Interstitial Al in Cu2Al3 (P-3m1) (in an open site, not as a dumbbell, lowest such form found) was studied in r2SCAN, where its relaxation volume in a 135-site supercell equals 11.6 Å^3 and its Bader charge on the interstitial Al atom equals -0.03 e.
Within optB88-vdW//rev-vdW-DF2, the breakup of surface-bound CH3O into an adsorbed HCHO fragment and one hydrogen adatom on the scandium/silicon-terminated (010) face of ScSi (c the shortest axis, b the longest) (remark: not checked against measurements) is found to have a ΔE of reaction with adsorbates at infinite separation of 0.48 eV.